Simulation summary

Hg₂SSe in No. 156, +2% [0001] uniaxial strain, lateral dimensions fixed by DFT-PBEsol -> nearest-neighbor distance averaged over all atoms 2.596 Å, shortest Se nearest-neighbour distance 2.656 Å, maximum first-shell Se–neighbour separation r_max 2.691 Å
CoAl₃ in No. 123, ε_biax = +1.6% in the (001) plane by DFT-r2SCAN -> lattice parameter a 2.772 Å, lattice parameter c 7.282 Å, crystal density 4.152 g/cm3, nearest-neighbor distance averaged over all atoms 2.539 Å, shortest Al nearest-neighbour distance 2.461 Å, maximum first-shell Al–neighbour separation r_max 2.976 Å
Bi2InSbTe6, sheet, +1.5% biaxial strain in its plane by DFT-PBE (remark: doubtful) -> ionization energy 5.33 eV
AlBN₂ in No. 156, ε_biax = -2.4% in the (0001) plane by DFT-PBE -> ε_∞ (isotropic average) 4.912
ScGaO₃ in No. 62 by r²SCAN+rVV10 -> calculated VBM–CBM gap 5.17 eV
CdZn₂SeTe₂ in No. 8 by MACE-MPA-0 (machine-learned potential) -> cell volume per atom 29.7 Å3/atom
Ga₄Al₂Sb₂PN₃ in No. 6 by DFT (LDA) -> DOS near E_F (about ±0.4 eV) 0.224 states/eV per atom
ScTaFe₄ in No. 186 by PET-OMat-S (machine-learned potential) -> elastic tensor component C44 56.06 GPa
Cd₃Hg₂S₂Te₃ in No. 8 by Stillinger-Weber (force field) -> lowest q = 0 optical phonon frequency ν_opt (minus sign if imaginary) 42.35 cm^-1
In3GaSe4 in P3m1 by PET-OMat-S+D3(BJ) (machine-learned potential) -> modulus of rigidity (Hill average) 15.68 GPa, Young's modulus (Voigt–Reuss–Hill average) 39.76 GPa, elastic tensor component C11 69.41 GPa, elastic tensor component C12 22.49 GPa, elastic tensor component C13 13.06 GPa, elastic tensor component C33 36.35 GPa
Hf₂Ti₂AlN₃ in No. 164, ε_biax = -0.75% in the (0001) plane by DFT-PBEsol -> strain component in the direction normal to (0001) 0.515 %
Zn₂STe in No. 115, ε_biax = -3% in the (001) plane by HSE06@PBE -> calculated VBM–CBM gap 1.64 eV [experiment: unstrained ZnS0.5Te0.5 (alloy): band gap 2.36 eV]